DFT results

- ilmenite-type ZnTiO3 (space group R-3), As substituting for Ti, 1 in 8: GGA-PBEsol substitution energy 6.71 eV
- SrRuIrSi2 (space group I-4m2, tetragonal), Ag-for-Ru substitution, site fraction 1/5: LDA (remark: doubtful: it includes the strain energy of another functional's geometry) substitution energy 1.33 eV
- β-Li3TaO4, Ru-for-Ta substitution, site fraction 1/4: LDA (remark: doubtful: it includes the strain energy of another functional's geometry) substitution energy 7.61 eV
- Zr2Co (space group I4/mcm), Sc substituting for Zr, 1 in 16: PET-OMAD-S (machine-learned potential) substitution energy 0.07 eV